Simulation summary

| formula | symmetry | system | functional | remark | result |
|---|---|---|---|---|---|
| solution-phase oxidation of the Ge-Ge linkage of GeH(OH)$_{2}$-GeH$_{3}$ (a molecular cluster representing germanium) by H$_{2}$O$_{2}$ together with NH$_{3}$ in water | - | 3 further explicit waters, etchant at 1 mol/L, its parts already together, multistep oxidation | LC-ωPBE-D3(BJ)/SMD//B3LYP-D4 | this method missed its lab check; ωB97M-V's barriers for Ge and SiGe are far above those from measured etch rates | overall free-energy barrier ΔG‡ (25 °C, largest climb from the reactants or any earlier minimum) 136.1 kJ/mol; log10(k$_{Eyring}$/s⁻¹) per bond at 25 °C with 1 mol/L pre-associated etchant -11.1 |
| α-Ga2O3 | R-3c | vanadium (V, which isn't a vacancy) on Ga's site | DD-RSH-CAM | this method missed its lab check on levels | zero-phonon line energy E$_{ZPL}$ for capture of a hole by the defect with charge 0 2.95 eV; reorganization energy for hole capture by the q = 0 defect 1.24 eV; average vibrational quantum for hole capture by a center of charge 0 73 meV; Huang–Rhys factor S (lower bound, hole capture, q = 0) 16.9; classical activation barrier to radiationless hole capture at a centre of charge 0 0.58 eV; peak emission energy E$_{em}$ for hole capture at charge 0 (if radiative) 1.70 eV |
| amorphous In-Ga-Zn oxide (In:Ga:Zn = 5:1:6) | - | O atom (bonded to 1 Ga and 3 Zn; 3.63 Å from the defect) at interstitial H (charge -1; as H on metal; nearest metals Zn at 1.6 Å, Zn at 1.7 Å, In at 3.1 Å, In at 3.4 Å and Zn at 3.4 Å) | r2SCAN | such values missed their lab check; a learned potential made the glass; usually not the lowest form at this charge; includes a lasting rearrangement of the glass | NQCC C_Q for ¹⁷O -2.77 MHz; asymmetry parameter of the nuclear quadrupole interaction 0.39 |
| W on Hf's site near the interface of monoclinic HfO2(001) on amorphous SiO2 | - | 1.1 Å into the monoclinic HfO2 from interface 2, at a site bonded to 7 O | HISS | one site in one model; a metastable level in HSE06; includes a wider rearrangement of the stack; the same calculation in HSE06 missed its lab check | (0/-2) charge transition level above the VBM of monoclinic HfO$_{2}$ 6.05 eV |
| wurtzite GaN | - | As–N complex (As$_\text{N}$–N$_\text{i}$), net spin 0 μB at charge +1 and 1 μB at charge 0, in a metastable form at charge +1 | r2SCAN | the pair isn't bound at some charges; such values missed their lab check | emission bandwidth at 0 K for electron capture by a center of charge +1 0.38 eV; PL band width W(0 K) for hole capture by the 0 state 0.36 eV |
| rutile TiO2 with 2 Sc for Ti and 1 O vacancy in 8 formula units | - | lowest arrangement found, (110) film clamped to the lattice of MoO2, space group Cm, the ideal rutile cell's axes a ≤ b | r²SCAN+rVV10 | not checked against measurements; for one orientation of the dopants; the film keeps a shear from its dopants' order | a 4.983 Å; length of lattice vector b 4.994 Å; c lattice parameter 2.782 Å |
| the reaction Si2Cl6* → 2 SiCl3* on Ni/Si-terminated NiSi(111) precovered with 5.2 Cl per nm² | - | 1.16 nm² cell | rev-vdW-DF2 | this method missed its lab check on clean surfaces' barriers; the search may have missed a lower arrangement of the layer; only an estimate, as no saddle converged; the clean surface's value is doubtful | E$_{TS}$(covered) − E$_{TS}$(clean), both relative to the gas phase 1.97 eV |
| diamond cubic Si | - | Ga–Cr complex (Ga$_\text{Si}$–Cr$_\text{i}$), charge +1, spin 2, about Cs symmetry, nucleus: Si with 3 Si at 2.34 to 2.39 Å, 1 Ga at 2.45 Å and 1 Cr at 2.76 Å, 2.76 Å from the atom with the most spin | DD-PBE0 on HSE06 geometries | - | spin density integrated over the atom's Voronoi cell 0.068 electrons |
| ordered Ga$_{0.5}$Al$_{0.5}$Sb | P-4m2, tetragonal | Gd substitutional on Al (GdAl), an ordered alloy | r²SCAN+rVV10 with HSE06 band edges | - | stable dopant charge state q (the only one) 0.00 e |
| the reaction RuCl4* → RuCl3* + Cl* on Ru/Si-terminated CsCl-type RuSi(110) precovered with 16.5 Ru per nm² | - | 0.97 nm² cell | harmonic transition-state theory on r²SCAN+rVV10//rev-vdW-DF2 | the same calculation in rev-vdW-DF2 missed its lab check on clean surfaces' barriers; the program warned about an electronic state; may be too fast, as any rise to the separated fragments isn't counted; may be bound too weakly, as this method favours another spin | log10 of the reactive sticking coefficient at 300 °C 0.0 |
| wurtzite InN | P6$_{3}$mc, hexagonal | Mo substitutional on In (MoIn), charge +3, no free-carrier scattering, 1e20 defects/cm³ | r²SCAN + T-matrix and Boltzmann transport | this method missed its lab check on dopants that give free carriers; the defect's scattering is probably a little low; the change in the bonds probably reaches beyond the atoms calculated | defect contribution to the mean phonon scattering rate at 0.5 THz 0.021 ns⁻¹; defect contribution to the mean phonon scattering rate at 1 THz 0.37 ns⁻¹; defect contribution to the mean phonon scattering rate at 1.5 THz 2.2 ns⁻¹; defect contribution to the mean phonon scattering rate at 2 THz 9.1 ns⁻¹; defect contribution to the mean phonon scattering rate at 3 THz 67 ns⁻¹; defect contribution to the mean phonon scattering rate at 4 THz 90 ns⁻¹ |
| Ni$_{2}$Al$_{3}$ intermetallic | P-3m1, trigonal | Mn substitutional on Ni (MnNi), rich limits set by the pure elements or spontaneous vacancies, ignoring other compounds | r2SCAN | not checked against measurements | heat of solution of bulk manganese at the Ni-rich limit 1.73 eV; heat of solution of bulk manganese at the Al-rich limit 0.14 eV |
| amorphous In-Ga-Zn-O (In:Ga:Zn = 1:3:6) | - | O atom (bonded to 1 Ga and 2 Zn; to 1 Ga and 3 Zn without the defect; 2.61 Å from the defect) at an O vacancy holding one H (charge +1; as H on metal; the missing O was bonded to 1 Ga and 3 Zn; nearest metals Zn at 1.8 Å, Zn at 1.8 Å, Zn at 2.7 Å, Zn at 2.9 Å and Ga at 2.9 Å) | HSE06 on r²SCAN geometries | such values missed their lab check; a learned potential made the glass; includes a lasting rearrangement of the glass | NQCC C_Q for ¹⁷O 4.84 MHz |
| dissociation of adsorbed CH$_{3}$CH(CH$_{3}$)OH into adsorbed CH$_{3}$CH(CH$_{3}$)O and H on CH$_{3}$-precovered Ru(0001) (5.9 CH$_{3}$ per nm²) | - | 1.02 nm² cell | rev-vdW-DF2 | this method missed its lab check on clean surfaces' barriers; any barrier to entering the layer is left out | transition-state energy relative to the gas-phase reactant -0.06 eV |
| 4H-SiC(0001):OH (1 OH per top Si) | - | band of the symmetric Mo-O stretch of O bonded to Mo (one mode per cell) at the reacting site after the step O-H* + MoO2Cl2 → O-MoO2Cl* + HCl, 1.0 nm² cell | PBEsol | an idealized termination; the product may have lower forms | mean bond distance of the stretching bonds 1.691 Å |
| ceria (CeO2) | Fm-3m | Ni on Ce's site | r²SCAN with HSE06 band edges | less sure for a partly filled d or f shell; r2SCAN misplaces the host's 4f levels; an unsure finite-size correction; the host's gap may be too narrow; this method missed its lab check | (6+/5+) charge transition level above the VBM 0.42 eV; (6+/5+) charge transition level below the CBM 3.21 eV |